Task: estimate the DFT-r2SCAN result for K2SiN2 (Ibam).
Answer: volume 16 Å³ per atom